DFT results

Crystal; Space group; System; Method; Result
BAl6P6Sb; R3m; -; AM05; density of states within about 0.4 eV of the Fermi level 0.098 states/eV per atom
MgMnCu4Zn2; P4/mmm; -1.5% biaxial strain in the (100) plane; DFT (PBEsol); "density of states within about 0.4 eV of the Fermi level 0.364 states/eV per atom; largest spin moment on one atom 3.349 μB; energy relative to the unstrained cell 4.568 meV/atom; mean in-plane stress, positive in tension -3.650 GPa"
NbMo3S2Se6; #187; -; HSE06+D3(BJ); density of states within about 0.4 eV of the Fermi level 0.144 states/eV per atom
Ag4SnSiS6; Cm; +4.5% shear strain between [100] and [010]; DFT (PBEsol); "density of states within about 0.4 eV of the Fermi level 0.127 states/eV per atom; energy relative to the unstrained cell 2.505 meV/atom; shear stress 0.808 GPa"